First-principles data

Calculations on a Si atom (in C3H9Si; bonded to 3 C, and to N of the surface) of the adsorbed product of the step SiMe3(NHSiMe3) → SiMe3* + NHSiMe3* on bare TiN (100) substrate (surface coverage 0.86 nm⁻²) with r2SCAN+rVV10 (remark: the program warned about the relaxation's electronic state; the product may have lower forms) yield a Si-C bond length (min) of 1.88 Å, a longest Si–C bond length of 1.90 Å, a Si(adsorbate)-N(surface) bond distance of 1.75 Å and a height relative to the topmost heavy atom of the surface before adsorption of 2.0 Å.
With r2SCAN+rVV10, we obtain for a Si atom (bonded to 4 C) of intact adsorbed SiMe4 on pristine (001) facet of m-HfO2 (surface coverage 0.95 nm⁻²) (remark: the surface is metastable, as it has a lower form) a Si-C bond length (min) of 1.87 Å, a longest Si–C bond length of 1.90 Å and a height relative to the topmost heavy atom of the surface before adsorption of 3.1 Å.